With PBEsol ΔSCF on r2SCAN+rVV10 geometries, we obtain for a Mo atom (in C2H5Cl3Mo; bonded to C and 3 Cl, and to O of the surface) of the adsorbed product of the step O-MoCl4* + BEt3 → O-MoEtCl3* + BEt2Cl (earlier: MoCl5 binds at O-H and loses Cl as HCl) on α-cristobalite SiO2(101) slab with single (Q3) silanols at a coverage of 4.9 nm⁻² (surface coverage 0.61 nm⁻²) (remark: its lab check passed, but had no case like this; its calibration, in a metal, may not carry over; the product may have lower forms; about the mean of a spin-split line; functionals disagree widely; less sure for a transition metal in a compound) a Mo 3d5/2 BE (vs. E_vac of the adsorbate-free surface, one-point calibration to experiment) of 237.22 eV.